IrCo2 (I4/mcm) was studied in PBEsol+DMFT, where its largest screened d-shell local moment in the paramagnetic phase equals 0.848 μ_B, its largest instantaneous d-shell magnetic moment equals 1.657 μ_B and its quasiparticle mass enhancement equals 2.181.
Within PBEsol+DMFT, MAX-phase AlTi2N (ε_[0001] = -1.6%, uniaxial) is found to have a largest screened d-shell local moment in the paramagnetic phase of 0.093 μ_B, a largest instantaneous d-shell magnetic moment of 1.554 μ_B and a quasiparticle mass enhancement of 1.163.